Q: What does r2SCAN give for TlGa8Al3O17 (R3m) (no spin)?
A: The shear modulus G is 57.7 GPa and the elastic modulus is 155 GPa.

Task: estimate the r2SCAN+rVV10 result for AcTa₂O₆ (P4/mmm).
Answer: shear modulus G 117 GPa and elastic modulus 299 GPa

Task: estimate the r2SCAN+rVV10 result for bismuth disulfide (C2/m).
Answer: shear modulus G 12 GPa and elastic modulus 31 GPa

Q: What does r2SCAN give for LiCaO (P4₂/mmc)?
A: The shear modulus G is 34 GPa and the elastic modulus is 85 GPa.

Q: What does r2SCAN give for MgHfS₃ (R-3)?
A: The shear modulus G is 37 GPa and the elastic modulus is 97 GPa.

Task: estimate the r2SCAN+rVV10 result for MoBSe₃ (P-3m1).
Answer: shear modulus G 36 GPa and elastic modulus 87 GPa

Task: estimate the r2SCAN+rVV10 result for Sb2AsSe (Cm).
Answer: shear modulus G 15 GPa and elastic modulus 40 GPa

Q: What does r2SCAN+D4 give for ordered Zr₀.₅Ti₀.₅Te₂ (P-3m1)?
A: The shear modulus G is 19 GPa and the elastic modulus is 45 GPa.

Task: estimate the r2SCAN result for Y3GaN2 (P63/mmc).
Answer: shear modulus G 75 GPa and elastic modulus 183 GPa

Task: estimate the r2SCAN+rVV10 result for YTOS (I4/mmm).
Answer: shear modulus G 68 GPa and elastic modulus 178 GPa

Task: estimate the r2SCAN+U result for SrCu10O6 (C2).
Answer: shear modulus G 10 GPa and elastic modulus 30 GPa

Task: estimate the r2SCAN+rVV10 result for W₃O₆(P₂O₇) (Amm2).
Answer: shear modulus G 70 GPa and elastic modulus 164 GPa

Task: estimate the r2SCAN+rVV10 result for ZnIn2GeN4 (I-4).
Answer: shear modulus G 73 GPa and elastic modulus 191 GPa

Task: estimate the r2SCAN result for ThHTe (P4/nmm).
Answer: shear modulus G 34 GPa and elastic modulus 89 GPa

Task: estimate the r2SCAN+rVV10 result for Na3BiSe3 (I-43m).
Answer: shear modulus G 8 GPa and elastic modulus 21 GPa

Task: estimate the r2SCAN result for ordered Ga₀.₂₅Al₀.₇₅N (Pmn2₁).
Answer: shear modulus G 128 GPa and elastic modulus 317 GPa

Q: What does r2SCAN+rVV10 give for Lu2HfS5 (C2/m)?
A: The shear modulus G is 31 GPa and the elastic modulus is 76 GPa.

Task: estimate the r2SCAN result for ZnBeP₂ON₄ (Cmc2₁).
Answer: shear modulus G 105 GPa and elastic modulus 259 GPa

Task: estimate the r2SCAN result for MgTiAs2O6 (P3m1).
Answer: shear modulus G 49 GPa and elastic modulus 126 GPa

Q: What does r2SCAN+U give for MnPtO₄ (P2/m)?
A: The shear modulus G is 112 GPa and the elastic modulus is 284 GPa.

Q: What does r2SCAN give for CaTa₂Si₄O₁₄ (Pmc2₁)?
A: The shear modulus G is 55 GPa and the elastic modulus is 134 GPa.

Q: What does r2SCAN give for ordered Rb₀.₇₅K₀.₂₅BiO₃ (P4/mmm)?
A: The shear modulus G is 81 GPa and the elastic modulus is 193 GPa.

Q: What does r2SCAN+U give for tristrontium tungstate (Pnma)?
A: The shear modulus G is 54 GPa and the elastic modulus is 137 GPa.

Task: estimate the r2SCAN+rVV10 result for Mg3As2 (P42/nmc).
Answer: shear modulus G 25 GPa and elastic modulus 66 GPa

Task: estimate the r2SCAN+rVV10 result for Tl₂PdAs₄Se₈ (P-1).
Answer: shear modulus G 10 GPa and elastic modulus 25 GPa

Q: What does r2SCAN give for ordered Mg₀.₂₅Hg₀.₇₅As₄ (P-1)?
A: The shear modulus G is 18 GPa and the elastic modulus is 47 GPa.

Task: estimate the r2SCAN result for Ni₅Zn₃ (Cmmm).
Answer: shear modulus G 68 GPa and elastic modulus 182 GPa

Task: estimate the r2SCAN result for ThSc3Ru4 (R-3m).
Answer: shear modulus G 65 GPa and elastic modulus 171 GPa

Q: What does r2SCAN+rVV10 give for ordered Rb₀.₇₅Li₀.₂₅F (R-3c)?
A: The shear modulus G is 16 GPa and the elastic modulus is 42 GPa.

Q: What does r2SCAN give for Ti3O2 (R-3c)?
A: The shear modulus G is 120 GPa and the elastic modulus is 304 GPa.

Q: What does r2SCAN+rVV10 give for K2Na2ZnAs2 (R-3m)?
A: The shear modulus G is 10 GPa and the elastic modulus is 25 GPa.

Q: What does r2SCAN give for NaSrCaGeN₃ (C2/c)?
A: The shear modulus G is 30 GPa and the elastic modulus is 80 GPa.